DFT results

Σ73 (981)[-111] symmetric tilt grain boundary in fcc Cu by PBEsol (remark: not checked against measurements; a lower structure may exist; the work of separation may be too high; may not be converged; may depend on the cell's size) => ideal work of separation 3.39 J/m2
Σ83 (992)[1-10] symmetric tilt grain boundary in bcc Mo by PBEsol (remark: not checked against measurements) => ideal work of separation 4.79 J/m2
body-centred cubic W(001) / Cl / body-centred cubic W(001) stack with Cl at 8.3 × 10¹⁴ cm⁻², bottom-to-top order, close-packed directions parallel by PBEsol (remark: the same calculation in r2SCAN missed its lab check; an idealized interface; the parted faces rebuild) => work of separation W_sep at the weakest plane 1.90 J/m2